At the hybrid DFT (HSE06) level, Sr₆Te₂S₃Se in No. 5 shows a hole mass (harmonic mean over directions) of 0.485 m_e and an energy of mixing from Sr6S5Se and Sr6Te5Se in the C2/m structure of 38.95 meV/atom.
According to DFT-PBEsol, NiV in No. 123 has a lowest optical phonon at the zone centre (negative if imaginary) of 205.5 cm⁻¹.
According to r2SCAN+SOC, titanium in No. 191 has a density of states within about 0.2 eV of the Fermi level of 0.837 states/eV per atom.
According to mBEEF, Hf3Ta3Sn2 in R32 has a formation energy of -0.1 eV per atom.
According to r2SCAN+SOC, ThSrF₆ in No. 225 has a volume of 25 Å³ per atom.
According to DFT-PBEsol, AlV₆Ge in No. 38 has a phonon-limited resistivity at 300 K of 79 μΩ cm.
At the hybrid DFT (HSE06) level, AlSn₃Ca₂ in No. 8 shows a formation energy of -0.4 eV per atom.
According to hybrid DFT (HSE06), GaAl₂Ag₃Se₆ in No. 5 (remark: doubtful: it includes the strain energy of another functional's geometry) has an energy of mixing from AgAlSe2 and AgGaSe2 in the P-4m2 structure of 0.570 meV/atom.
At the hybrid DFT (HSE06) level, AlPTeSe₃ in No. 1 (remark: doubtful: it includes the strain energy of another functional's geometry) shows a formation energy of -0.4 eV per atom.
At the SOGGA level, In₄NSbPAs in No. 8 (remark: without LO-TO splitting) shows a highest zone-center phonon of 495 cm⁻¹.
At the DFT-PBEsol level, PtNb₂ in No. 140 (under an applied pressure of 3 GPa) shows a volume of 17 Å³ per atom.
According to G0W0+BSE, BeCN2 in I-42d (at 6 GPa) has a binding energy of the lowest direct exciton of 1.019 eV, an energy of the lowest bright exciton of 5.835 eV and a refractive index at 589 nm with excitons of 1.962.